Computed values

| compound | space group | theory | result |
|---|---|---|---|
| Hg3Ti5O12 | P2 | PBE | density 1.61 g/cm^3; formation energy with respect to competing phases 65 meV atom⁻¹; E_coh 5.51 eV/atom |
| Fe2CaO5 | C2/c | r2SCAN | density 4.20 g/cm^3; formation energy with respect to competing phases 54 meV atom⁻¹; E_coh 5.10 eV/atom |
| CeFeCoP2 | I-4m2 | r2SCAN | density 7.18 g/cm^3; formation energy with respect to competing phases 29 meV atom⁻¹; E_coh 4.96 eV/atom; total DOS at the Fermi energy 0.50 per eV per atom |
| Fe2Mg3H14 | Pm | r2SCAN | density 2.40 g/cm^3; E_coh 2.63 eV/atom |